DFT results

MgNiO₉P₂V in Pnma
functional: r²SCAN+U
zz component of the Mg electric-field-gradient tensor in its principal axis system: 0.79 ×10²¹ V/m²
asymmetry parameter of the electric field gradient at Mg: 0.38
Mg quadrupolar coupling magnitude: 3.79 MHz
Mg NQR frequency ν_NQR (highest line): 1.11 MHz
zz component of the Ni electric-field-gradient tensor in its principal axis system: 3.42 ×10²¹ V/m²
asymmetry parameter of the electric field gradient at Ni: 0.76

K₆P₄W in P6₃mc
functional: r²SCAN+rVV10
zz component of the W electric-field-gradient tensor in its principal axis system: 1.31 ×10²¹ V/m²
asymmetry parameter of the electric field gradient at W: 0.00

As₂CaLaNi₂ in P3̄m1
functional: r²SCAN
zz component of the As electric-field-gradient tensor in its principal axis system: -3.84 ×10²¹ V/m²
asymmetry parameter of the electric field gradient at As: 0.00
As quadrupolar coupling magnitude: 28.9 MHz
As NQR frequency ν_NQR (highest line): 14.4 MHz

Al₂B₂O₇Ra in R32
functional: r²SCAN
zz component of the B electric-field-gradient tensor in its principal axis system: 2.70 ×10²¹ V/m²
asymmetry parameter of the electric field gradient at B: 0.00
B quadrupolar coupling magnitude: 2.65 MHz
B NQR frequency ν_NQR (highest line): 1.33 MHz

Ga5Al2 in P4/mbm
functional: r²SCAN
zz component of the Al electric-field-gradient tensor in its principal axis system: 0.76 ×10²¹ V/m²
asymmetry parameter of the electric field gradient at Al: 0.45
Al quadrupolar coupling magnitude: 2.71 MHz
Al NQR frequency ν_NQR (highest line): 0.783 MHz

Br₈Rb₆Sr in R3̄
functional: r²SCAN+rVV10
zz component of the Rb electric-field-gradient tensor in its principal axis system: 1.38 ×10²¹ V/m²
asymmetry parameter of the electric field gradient at Rb: 0.98
Rb quadrupolar coupling magnitude: 4.46 MHz
Rb NQR frequency ν_NQR (highest line): 2.57 MHz
zz component of the Sr electric-field-gradient tensor in its principal axis system: 0.188 ×10²¹ V/m²
asymmetry parameter of the electric field gradient at Sr: 0.00

CsCmS₄ in P4/nbm
functional: r²SCAN+rVV10
zz component of the Cs electric-field-gradient tensor in its principal axis system: -12.4 ×10²¹ V/m²
asymmetry parameter of the electric field gradient at Cs: 0.00
Cs quadrupolar coupling magnitude: 1.03 MHz
Cs NQR frequency ν_NQR (highest line): 0.221 MHz
zz component of the S electric-field-gradient tensor in its principal axis system: 25.6 ×10²¹ V/m²
asymmetry parameter of the electric field gradient at S: 0.05

RuSn₄ in I4/mmm
functional: r²SCAN
zz component of the Ru electric-field-gradient tensor in its principal axis system: 3.66 ×10²¹ V/m²
asymmetry parameter of the electric field gradient at Ru: 0.00
Ru quadrupolar coupling magnitude: 40.7 MHz
Ru NQR frequency ν_NQR (highest line): 12.2 MHz
zz component of the Sn electric-field-gradient tensor in its principal axis system: 16.8 ×10²¹ V/m²
asymmetry parameter of the electric field gradient at Sn: 0.47

MgSb₂Sr in I4/mmm
functional: r²SCAN+rVV10
zz component of the Sr electric-field-gradient tensor in its principal axis system: 0.68 ×10²¹ V/m²
asymmetry parameter of the electric field gradient at Sr: 0.00
Sr quadrupolar coupling magnitude: 5.02 MHz
Sr NQR frequency ν_NQR (highest line): 0.837 MHz
zz component of the Mg electric-field-gradient tensor in its principal axis system: 0.03 ×10²¹ V/m²

Ga₃Mg₂Zn in Cm
functional: r²SCAN
zz component of the Zn electric-field-gradient tensor in its principal axis system: -2.22 ×10²¹ V/m²
asymmetry parameter of the electric field gradient at Zn: 0.31
Zn quadrupolar coupling magnitude: 6.55 MHz
Zn NQR frequency ν_NQR (highest line): 1.93 MHz

CaGa₆Mg₂ in P6/mmm
functional: r²SCAN
zz component of the Ca electric-field-gradient tensor in its principal axis system: 0.65 ×10²¹ V/m²
asymmetry parameter of the electric field gradient at Ca: 0.00
Ca quadrupolar coupling magnitude: 0.639 MHz
Ca NQR frequency ν_NQR (highest line): 0.137 MHz
zz component of the Mg electric-field-gradient tensor in its principal axis system: 0.28 ×10²¹ V/m²
asymmetry parameter of the electric field gradient at Mg: 0.00

Ca₂CoHfO₆ in P2₁/c
functional: r²SCAN+U
zz component of the Ca electric-field-gradient tensor in its principal axis system: -2.17 ×10²¹ V/m²
asymmetry parameter of the electric field gradient at Ca: 0.45
Ca quadrupolar coupling magnitude: 2.14 MHz
Ca NQR frequency ν_NQR (highest line): 0.449 MHz
zz component of the Co electric-field-gradient tensor in its principal axis system: 14.0 ×10²¹ V/m²
asymmetry parameter of the electric field gradient at Co: 0.24

Na₃O₈PdRh₃ in R3̄m
functional: r²SCAN
zz component of the Na electric-field-gradient tensor in its principal axis system: -0.55 ×10²¹ V/m²
asymmetry parameter of the electric field gradient at Na: 0.84
Na quadrupolar coupling magnitude: 1.38 MHz
Na NQR frequency ν_NQR (highest line): 0.766 MHz
zz component of the Rh electric-field-gradient tensor in its principal axis system: -1.52 ×10²¹ V/m²
asymmetry parameter of the electric field gradient at Rh: 0.84

Fe₃MgO₁₂P₃ in P1
functional: r²SCAN+U
zz component of the Mg electric-field-gradient tensor in its principal axis system: -2.09 ×10²¹ V/m²
asymmetry parameter of the electric field gradient at Mg: 0.71
Mg quadrupolar coupling magnitude: 10.0 MHz
Mg NQR frequency ν_NQR (highest line): 2.78 MHz

LaPd₂ScSi₂ in P3̄m1
functional: r²SCAN
zz component of the Si electric-field-gradient tensor in its principal axis system: 3.17 ×10²¹ V/m²
asymmetry parameter of the electric field gradient at Si: 0.00

Cl₉Hg₂MnRb₃ in P3̄m1
functional: r²SCAN+U+rVV10
zz component of the Mn electric-field-gradient tensor in its principal axis system: 0.177 ×10²¹ V/m²
asymmetry parameter of the electric field gradient at Mn: 0.14
Mn quadrupolar coupling magnitude: 1.41 MHz
Mn NQR frequency ν_NQR (highest line): 0.422 MHz

Co₂S₄Zn in Fd3̄m
functional: r²SCAN
zz component of the Zn electric-field-gradient tensor in its principal axis system: 0.00 ×10²¹ V/m²
zz component of the Co electric-field-gradient tensor in its principal axis system: -2.55 ×10²¹ V/m²
asymmetry parameter of the electric field gradient at Co: 0.00
Co quadrupolar coupling magnitude: 25.9 MHz
Co NQR frequency ν_NQR (highest line): 5.56 MHz
zz component of the S electric-field-gradient tensor in its principal axis system: 1.38 ×10²¹ V/m²

AlBiO₆Ru in P4₂nm
functional: r²SCAN
zz component of the Bi electric-field-gradient tensor in its principal axis system: 17.2 ×10²¹ V/m²
asymmetry parameter of the electric field gradient at Bi: 0.02
Bi quadrupolar coupling magnitude: 176 MHz
Bi NQR frequency ν_NQR (highest line): 29.3 MHz
zz component of the Al electric-field-gradient tensor in its principal axis system: -1.16 ×10²¹ V/m²
asymmetry parameter of the electric field gradient at Al: 0.21

F₇LaMn in P2₁/c
functional: r²SCAN+U
zz component of the La electric-field-gradient tensor in its principal axis system: -10.7 ×10²¹ V/m²
asymmetry parameter of the electric field gradient at La: 0.75
La quadrupolar coupling magnitude: 53.4 MHz
La NQR frequency ν_NQR (highest line): 10.8 MHz
zz component of the Mn electric-field-gradient tensor in its principal axis system: -0.32 ×10²¹ V/m²
asymmetry parameter of the electric field gradient at Mn: 0.45

FeO₆PdSr₂ in R3̄
functional: r²SCAN+U
zz component of the O electric-field-gradient tensor in its principal axis system: 13.9 ×10²¹ V/m²
asymmetry parameter of the electric field gradient at O: 0.03
O quadrupolar coupling magnitude: 8.60 MHz
O NQR frequency ν_NQR (highest line): 2.58 MHz

Ba2SeS6 in P-1
functional: r²SCAN+rVV10
zz component of the Se electric-field-gradient tensor in its principal axis system: 62.2 ×10²¹ V/m²
asymmetry parameter of the electric field gradient at Se: 0.18

Ge₂MgMnO₆ in P2₁/c
functional: r²SCAN+U
zz component of the Mg electric-field-gradient tensor in its principal axis system: -2.38 ×10²¹ V/m²
asymmetry parameter of the electric field gradient at Mg: 0.12
Mg quadrupolar coupling magnitude: 11.4 MHz
Mg NQR frequency ν_NQR (highest line): 3.42 MHz
zz component of the Mn electric-field-gradient tensor in its principal axis system: 1.59 ×10²¹ V/m²
asymmetry parameter of the electric field gradient at Mn: 0.73

AlIn₂P₃ in I4̄m2
functional: r²SCAN
zz component of the In electric-field-gradient tensor in its principal axis system: -2.18 ×10²¹ V/m²
asymmetry parameter of the electric field gradient at In: 0.14
In quadrupolar coupling magnitude: 40.6 MHz
In NQR frequency ν_NQR (highest line): 6.76 MHz
zz component of the Al electric-field-gradient tensor in its principal axis system: 0.98 ×10²¹ V/m²
asymmetry parameter of the electric field gradient at Al: 0.00

Cl₆HgSbTl in P3̄1c
functional: r²SCAN+rVV10
zz component of the Cl electric-field-gradient tensor in its principal axis system: -10.1 ×10²¹ V/m²
asymmetry parameter of the electric field gradient at Cl: 0.45
Cl quadrupolar coupling magnitude: 20.0 MHz
Cl NQR frequency ν_NQR (highest line): 10.3 MHz